First-principles data

When Lu4S5O [C2, monoclinic] is calculated with PET-MAD-S 1.6 (machine-learned potential), the atomic volume is 21.6 Å³ per atom.
When a (001) film of InAs (about 14 Å thick, with N for the outermost As) is calculated with DFT-PBEsol, the calculated band gap is 0.00 eV.
When a thin (110)-oriented layer of CuAl (around 10 Å in thickness) is calculated with DFT-PBE, the work function φ is 4.45 eV.
We ran DFT-PBEsol on Fe(Cu) in beta-brass (CuZn) (doped with 6.25% iron) and found that its a-axis length is 2.902 Å, its avg. dopant–NN distance (8 neighbors) is 2.503 Å and its ΔV/V (per-atom volumes) is -0.388 %.
We ran DFT-PBEsol on Cs2AgAuO2 [Fmmm, orthorhombic] and found that its avg. distance from Ag to its 2 NNs is 2.047 Å.
We ran PET-OMAD-S (machine-learned potential) on In2GaAl2P5 [Cm, monoclinic] and found that its lowest optical phonon frequency at Γ (imaginary shown as negative) is 58.21 1/cm.
We ran DFT-PBEsol on O(i)^{×} in ZrTiN2 [R-3m, rhombohedral] (28-atom supercell) and found that its maximum displacement of a host atom from its unrelaxed position is 0.282 Å.
When InGaS3 [R3c] is calculated with DFT-PBE, the atomic volume is 20.7 Å³ per atom.